First-principles data

Within r2SCAN, TaIr2VO8 (Cmm2, No. 35) is found to have a mass per unit volume of 9.521 g cm⁻³, a mean nearest-neighbour distance of 1.931 Å, a length of lattice vector a of 6.585 Å, a b of 6.675 Å, a c-axis length of 5.907 Å and an average distance from the Ir site to its 6 nearest neighbors of 2.029 Å.
Within PBE, NbFeLiO4 (Imma, No. 74) (remark: doubtful: it includes the strain energy of another functional's geometry) is found to have a formation energy per atom of -2.14 eV per atom.
In2TeSe (R3m) was studied in r²SCAN+D3(BJ), where its V/N equals 32.6 Å³ per atom.
fluorite CdF2 (Fm-3m, No. 225) was studied in PBE, where its direction-averaged hole mass m_h (harmonic mean) equals 2.744 mₑ.
GaAsP2Te6 (R3, No. 146) was studied in GW (G0W0@PBE), where its computed direct gap E_g,dir equals 0.805 eV.
Pb2NbTiO6 (P4/mmm) was studied in PBE, where its V/N equals 13.1 Å³ per atom.
InScN2 (R-3m, No. 166) ((0001) in-plane biaxial strain of +3.6%) was studied in PBEsol, where its V/N equals 12.5 Å³ per atom.
Within PBEsol, a sheet of ZrTi2S6 is found to have an E_vac − E_VBM of 5.90 eV.